## W4Mo (space group No. 166), +2% (0001) biaxial strain, out-of-plane dimension fixed
EAM (force field) results
lowest zone-center optical phonon frequency (negative if imaginary): 138.9 cm^-1

## CaSnMoO6 (space group No. 149)
SevenNet-0 (machine-learned potential) results
lowest zone-center optical phonon frequency (negative if imaginary): 63.44 cm^-1

## wurtzite lithium chloride
DFT-LDA results
lowest zone-center optical phonon frequency (negative if imaginary): 77.20 cm^-1

## TlGaSSe (space group No. 160)
AM05 results
lowest zone-center optical phonon frequency (negative if imaginary): 42.20 cm^-1

## SiGe (space group No. 51), -3% isotropic strain within the (010) plane
rSCAN results
lowest zone-center optical phonon frequency (negative if imaginary): 101.1 cm^-1

## β-sodium disulfide
DFT (PBE) results
lowest zone-center optical phonon frequency (negative if imaginary): 66.79 cm^-1

## InGaAs2 (space group P3m1), +0.8% biaxial strain in the (0001) plane
DFT (PBEsol) results
lowest zone-center optical phonon frequency (negative if imaginary): 35.72 cm^-1

## In2AlAs2Sb (space group No. 156), at 4 GPa
SevenNet-0 (machine-learned potential) results
lowest zone-center optical phonon frequency (negative if imaginary): 29.80 cm^-1

## Ba2OBr2 (space group No. 72)
MACE-MPA-0 (machine-learned potential) results
lowest zone-center optical phonon frequency (negative if imaginary): 42.28 cm^-1

## TiNiSi2 (space group No. 123)
SevenNet-l3i5 (machine-learned potential) results
lowest zone-center optical phonon frequency (negative if imaginary): -85.37 cm^-1

## SnZn3O4 (space group No. 12)
SevenNet-l3i5 (machine-learned potential) results
lowest zone-center optical phonon frequency (negative if imaginary): -88.78 cm^-1

## CrSi2-type tantalum digermanide
DFT (PBE) results
lowest zone-center optical phonon frequency (negative if imaginary): 72.94 cm^-1